Calculated properties

| crystal | symmetry | case | functional | remark | result |
|---|---|---|---|---|---|
| YScAgCu(110) | No. 99 | 11.9 Å thick film | r2SCAN meta-GGA | - | vacuum work function 3.39 eV |
| InGaAl3N5 | No. 44 | Va_Al[0] (site 2 of 3), pure-element reservoirs, 50-atom supercell | r2SCAN+D3(BJ)-ATM | - | energy of formation 9.38 eV |
| Sc3GaN | No. 221 | - | r2SCAN meta-GGA | - | D(E) averaged from about 0.4 eV below to about 0.4 eV above E_F 0.424 states/eV per atom |
| LaAl3Ge2 | No. 194 | - | r2SCAN meta-GGA | doubtful | D(E) averaged from about 0.4 eV below to about 0.4 eV above E_F 0.416 states/eV per atom |
| NaSrLaF6 | No. 143 | Va_F[0] (next to 8 F, 2 La, 1 Na and 1 Sr), calculated in a cell of 27 atoms | PBEsol+D3(BJ) | - | net μ_spin per cell 1 μB; maximum local spin moment 0.194 μB |
| Ga2Al2AsSb3 | No. 8 | Ga_Sb[0] (site 6 of 6), pure-element reservoirs, 48-atom supercell | r2SCAN+SOC | doubtful: it includes the strain energy of another functional's geometry | energy of formation 2.04 eV |
| Sb4SiSe2S6 | No. 160 | - | DFT (PBEsol) | - | heat of formation -0.32 eV/atom |
| Y2IrNiAl(100) | No. 44 | 8.3 Å thick film | r2SCAN meta-GGA | - | D(E) averaged from about 0.2 eV below to about 0.2 eV above E_F 0.807 states/eV per atom |
| Ag2Cu3Al8 | Cmmm | (110) surface, 20.5 Å film | HSEsol | doubtful: it includes the strain energy of another functional's geometry | surface energy 1.19 J/m^2 |
| Ti2ZnAl3 | No. 194 | - | r2SCAN meta-GGA | - | volume per atom 15.5 Å3/atom |
| NbS (niobium monosulfide) | No. 156 | - | r2SCAN meta-GGA | - | D(E) averaged from about 0.4 eV below to about 0.4 eV above E_F 0.542 states/eV per atom |
| CaLaAgTe3 | No. 63 | - | r2SCAN meta-GGA | - | bulk modulus B_0 37 GPa |
| ScRhPt2 | P4/mmm | Ta substituting for Sc, 1 in 8 | PBEsol+SOC | - | D(E) averaged from about 0.4 eV below to about 0.4 eV above E_F 0.753 states/eV per atom |
| Ru3CuAl4 | No. 123 | - | PET-MAD-S 1.6 (machine-learned potential) | - | heat of formation -0.68 eV/atom |
| Ba3RhC3N3 | P63/m | (0001) surface, 5.7 Å film | optPBE-vdW | doubtful: it includes the strain energy of another functional's geometry | surface energy 0.61 J/m^2 |
| ZnSnSiO5 | No. 15 | - | r2SCAN meta-GGA | - | volume per atom 12.4 Å3/atom |